Calculated properties

| Formula | Space group | Case | Theory | Remark | CBM effective mass [m0] |
|---|---|---|---|---|---|
| Ga4Se3S | P3m1, #156 | - | r2SCAN+rVV10 | - | 0.23 |
| MgZn2O3 | Cm, #8 | - | GGA-PBE | - | 0.22 |
| MoS2 | - | sheet, +3% uniaxial strain along a shortest lattice vector, other dimensions held | GGA-PBE | - | 0.42 |
| ScAgBr4 | P2/m, #10 | -2.4% uniaxial strain along [001], other dimensions held | PBE+D3(BJ) | doubtful | 1.51 |
| Tl2ClI | Amm2, #38 | -4.5% uniaxial strain along [100] | LDA | - | 0.27 |
| WMoS4 | Pmma | at 3 GPa | optB88-vdW | - | 0.56 |
| SnGeO4 | P2_1/c, #14 | - | GGA-PBEsol | - | 0.15 |
| NaSbTe2 | R-3m, #166 | +1.2% uniaxial strain along [0001] | LDA | - | 0.13 |
| InGa4P5 | Imm2, #44 | +3% uniaxial strain along [100] | GGA-PBE | - | 0.08 |
| Al2O3 | R3m | +1.2% uniaxial strain along [0001] | PBE+D4 | - | 0.36 |
| monoclinic AlNbO4 | C2/m, #12 | +4.5% biaxial strain in the (100) plane | GGA-PBE | doubtful | 1.37 |
| PbZrO3 | P4mm, #99 | - | rev-vdW-DF2 | - | 0.33 |
| HfZrSnGeO8 | Pm | -1.5% uniaxial strain along [001] | GLLB-SC | - | 0.45 |
| SnGe3S4 | Pm, #6 | - | rev-vdW-DF2 | doubtful | 0.25 |
| Pb2HfTiO6 | P4mm | - | PBE+U | - | 0.31 |
| Sr2HfPbO6 | Fm-3m, #225 | at 4.5 GPa | r²SCAN | doubtful | 0.36 |
| ScSbSe2Te | R3m | +2.25% uniaxial strain along [1-100], other dimensions held | LDA | doubtful | 0.54 |
| GeSi3O8 | C2, #5 | -2.4% uniaxial strain along [100] | LDA | - | 0.58 |
| Al2TeSe | R3m, #160 | - | PBE+D3(BJ) | doubtful | 0.39 |
| Mg2LaTaO6 | R-3, #148 | +2% biaxial strain in the (0001) plane, other dimensions held | GGA-PBEsol | - | 0.82 |
| GeSb2Se2Te2 | - | two-dimensional structure, +1.2% biaxial strain in its plane | rev-vdW-DF2 | - | 0.10 |
| RbSbO2 | C2/c, #15 | - | GGA-PBEsol | - | 1.05 |
| Mg2HgZnS4 | Cm, #8 | - | GGA-PBE | - | 0.18 |
| Ca2ZrTiO6 | P4/mmm, #123 | - | GGA-PBEsol | doubtful | 0.65 |